ZnCN2 [R-3m] was studied in DFT (r2SCAN), where its ΔEf equals -0.1 eV atom⁻¹.
Within vdW-DF-cx, cubic Na3AgCl3Br [Pm-3m] is found to have a ΔEf of -1.6 eV atom⁻¹.
Within DFT (LDA), orthorhombic intermetallic Sc2CoPt3Ag2 [Fmmm] (remark: doubtful: it includes the strain energy of another functional's geometry) is found to have a ΔEf of -0.6 eV atom⁻¹.
Within r2SCAN+SOC, trigonal intermetallic LaMgAg2In2 [P-3m1] is found to have a ΔEf of -0.4 eV atom⁻¹.
cubic intermetallic LiNbRhTl [F-43m] was studied in RPA@r2SCAN, where its ΔEf equals -0.2 eV atom⁻¹.
Within SCAN+rVV10, trigonal B3As2Sb [P3m1] is found to have a ΔEf of 0.1 eV atom⁻¹.
monoclinic Tl2GeSeTe [P2_1/m] was studied in vdW-DF-cx (remark: doubtful: it includes the strain energy of another functional's geometry), where its ΔEf equals -0.3 eV atom⁻¹.
Ca8Zn3Ag [P422] was studied in PET-OMat-S (machine-learned potential), where its ΔEf equals -0.2 eV atom⁻¹.